Simulation summary

crystal, space group, system, theory, atomic volume [Å³ per atom]
TaMn2S6, C2/m, no spin, rev-vdW-DF2, 16.5
MnFe5Ni2, I4/mmm, -, MEAM (force field), 11.7